Crystal; Space group; System; Theory; Remark; Energy of substitution [eV]
ordered NbWS2.5Se1.5; P1; Sb dopant on a Se site (site 3 of 3), 1 of 6 replaced; rMS-RPBEl; doubtful: it includes the strain energy of another functional's geometry; 2.0